Calculated properties

We ran DFT (r2SCAN) on neutral antisite Zn on the Ge sublattice in Ba4Zn3Ge (space group Pmm2, #25) (32-atom cell, μi = μi(pure element)) and found that its formation energy is 0.8 eV.
We ran DFT (r2SCAN) on neutral antisite Ru on the Sn sublattice in ZrRu2Sn (space group Fm-3m, #225) (32-atom cell, μi = μi(pure element)) and found that its formation energy is 3.3 eV.
We ran DFT-PBEsol on neutral O in an interstitial position in Y2Ir3Zn (space group R-3m, #166) (24-atom cell, μi = μi(pure element)) and found that its formation energy is -1.7 eV.
When neutral antisite Pd on the Y sublattice in Y2Pd2Ga3 (space group C2/m, #12) (28-atom cell, μi = μi(pure element)) is calculated with MS-B86bl (remark: doubtful: it includes the strain energy of another functional's geometry), the formation energy is 1.4 eV.
We ran hybrid DFT (HSE06) on a neutral missing Hf atom in Hf2MnIr (space group Fm-3m, #225) (32-atom cell, μi = μi(pure element)) (remark: doubtful: it includes the strain energy of another functional's geometry) and found that its formation energy is 5.1 eV.
When a neutral missing Ga atom in Ag2GaGeTe4 (space group I-4, #82) (32-atom cell, μi = μi(pure element)) is calculated with DFT (r2SCAN), the formation energy is 0.1 eV.
When a neutral B interstitial in Ag7Al (space group P-1) (24-atom cell, Ag-rich) is calculated with DFT-PBEsol, the formation energy is 2.1 eV.
We ran r2SCAN+rVV10 on a neutral missing In atom in Sc3In3Al2N8 (space group P3m1, #156) (32-atom cell, μi = μi(pure element)) and found that its formation energy is 6.2 eV.